Pb2Bi2Se5 [P-3m1] by r²SCAN+rVV10 → D_calc 7.82 g/cm^3, formation energy ΔE_cp relative to the most competing phases 3 meV/atom, atomization energy per atom 3.29 eV/atom
U3Os3Sb4 [I-43d], ISPIN = 1 by r²SCAN+rVV10 → K_0 152 GPa
NaLi5F6 [C2/m] by HSE06 → computed bandgap energy 10.59 eV
KTcO(PO4) [Pna21] by r2SCAN → mean atomic volume 14.0 Å3/atom